Calculated properties

We ran HSE06 on NaInF4 (space group Cmmm) and found that its magnetic moment is 0.00 μB per atom.